DFT results

Calculations on H-containing P_Si complex near the SiO₂/Si(001) interface (model no. 3) (7.7 Å from interface 1 on the Si side) with HSE (remark: one site in one model; this method missed its lab check) yield an isotropic P3̄1 hyperfine coupling of the atom with the most spin at charge state +1 of 465.1 MHz.